compound	symmetry	functional	result
rhombohedral GeI$_2$La$_2$	R-3m	r2SCAN+rVV10	interlayer sliding barrier 1.28 meV Å⁻²
monoclinic PtS$_2$	P2$_1$/c	r2SCAN+D4	interlayer sliding barrier 4.87 meV Å⁻²
rhombohedral BSe	R3m	r2SCAN+D4	interlayer sliding barrier 0.85 meV Å⁻²; interlayer slip barrier (harder-to-shear interface if there are two) 0.85 meV Å⁻²
rhombohedral FZr	R-3m	r2SCAN+rVV10	interlayer sliding barrier 7.69 meV Å⁻²